We ran HSE06 ΔSCF on a Si atom (bonded to 2 O at 1.59 to 1.62 Å, 1 Ge at 2.37 Å and 1 Si at 2.37 Å; bonded to the added O; 0.4 Å into the Si0.75Ge0.25 from the Si0.75Ge0.25/SiO2 interface at the channel's upper face) at a Si dangling bond (backed by one Ge, one O and one Si) with added O (charge -1; 0.3 Å into the amorphous SiO2 from the Si0.75Ge0.25/SiO2 interface at the channel's upper face) in a stack of HfO2/SiO2 on s-Si0.75Ge0.25(001) (pseudomorphic to Si) (remark: atoms' shifts narrowly missed their lab check; one small model of the interface; the alloy is an ordered stand-in; the frozen core made Si's shifts 12% too large in test molecules) and found that its Si 2p XPS chemical shift relative to the average binding energy inside defect-free Si0.75Ge0.25 is 1.14 eV.

We ran PBEsol ΔSCF on HSE06 geometries on a Si atom (bonded to 3 C at 1.90 to 1.91 Å and 1 Si at 2.59 Å; 2.8 Å from the defect's centre; 0.5 Å into the 4H-SiC from the interface at the Si face (0001) of 4H-SiC) at an O vacancy with added 2 H (charge +2; 1.2 Å into the amorphous SiO2 from the interface at the Si face (0001) of 4H-SiC) in a stack of 4H-SiC with SiO2 films on its polar faces (remark: atoms' shifts narrowly missed their lab check; one small model of the interface; the passivant doesn't stay bonded at the defect; the frozen core made Si's shifts 12% too large in test molecules) and found that its Si 2p core-level shift relative to the mean binding energy inside defect-free 4H-SiC is 1.14 eV, its ΔE_init(Si 2p) relative to the mean binding energy inside defect-free 4H-SiC is 1.22 eV and its total minus initial-state Si 2p core-level shift, both referenced to the mean line inside defect-free 4H-SiC is -0.08 eV.